{"compound": "SrNi2Ge2", "space_group": "I4/mmm", "method": "DFT (PBEsol)", "energy of formation [eV per atom]": -0.55}
{"compound": "PdPtCdSn", "space_group": "Cmcm, No. 63", "method": "DFT (PBEsol)", "energy of formation [eV per atom]": -0.45}
{"compound": "BaRuO3", "space_group": "Pna21", "method": "r²SCAN+U", "energy of formation [eV per atom]": -1.96}
{"compound": "NiAlCrGeO6", "space_group": "R3", "method": "r²SCAN+U", "energy of formation [eV per atom]": -2.25}
{"compound": "Sc2GaSi2", "space_group": "P4/mbm", "method": "DFT (r2SCAN)", "energy of formation [eV per atom]": -0.68}
{"compound": "P₂O₃", "space_group": "P2₁, No. 4", "observed": "P4O6 (monoclinic, P21/m): formation enthalpy = -1640 kJ/mol (298 K)", "method": "HSE06+D3", "energy of formation [eV per atom]": -1.69}
{"compound": "CuSi2P3", "space_group": "Cmc21", "method": "HSE06+D3", "energy of formation [eV per atom]": -0.25}
{"compound": "LiNbW₃S₈", "space_group": "P6₃/mmc, No. 194", "method": "DFT (r2SCAN)", "energy of formation [eV per atom]": -1.09}
{"compound": "Mo2N3", "space_group": "Cm", "method": "DFT (r2SCAN)", "energy of formation [eV per atom]": -0.51}
{"compound": "Sc₈SbO₄(AsO₄)₇", "space_group": "I4̄2m, No. 121", "method": "DFT (r2SCAN)", "energy of formation [eV per atom]": -2.44}
{"compound": "4H-GaAs", "observed": "GaAs (F-43m): formation enthalpy = -17.7 kcal/mol (298 K)", "method": "DFT (r2SCAN)", "energy of formation [eV per atom]": -0.45}
{"compound": "Nd2Rh2Al", "space_group": "Fdd2", "method": "DFT (r2SCAN)", "energy of formation [eV per atom]": -0.82}
{"compound": "RbY3Hf2O9", "space_group": "P21/m", "method": "r²SCAN+rVV10", "energy of formation [eV per atom]": -3.65}
{"compound": "KScS₂", "space_group": "R3̄m, No. 166", "method": "r²SCAN+rVV10", "energy of formation [eV per atom]": -2.06}
{"compound": "YCu₂ScTe₂Se₂", "space_group": "P2₁/m, No. 11", "method": "hybrid DFT (HSE06)", "energy of formation [eV per atom]": -1.22}
{"compound": "inverse spinel NiAl₂O₄", "space_group": "Imma, No. 74", "observed": "NiAl2O4 (Fd-3m): formation enthalpy = -459.25 kcal/mol (298 K)", "method": "DFT (r2SCAN)", "energy of formation [eV per atom]": -2.71}